First-principles data

polar Pca2₁ phase of Hf0.5Zr0.5O2 with 18.8 cat.% Ce, stress-free, one quasi-random Hf13Zr13Ce6O64 cell, single domain, axis 1 the long one and 3 along the polarization as counted from fluorite | HSE06 hybrid DFT (remark: not checked against measurements) | e33: -1.23 C/m2 | e31: -1.55 C/m2 | e32: -1.46 C/m2 | e15: -0.22 C/m2 | e24: 0.61 C/m2